MgRh₄Al₃ [I4₁/amd]
functional: DFT-r2SCAN
density of states within about 0.4 eV of the Fermi energy: 0.183 states/eV per atom
ΔE relative to the P4/mmm configuration: -0.420 meV/atom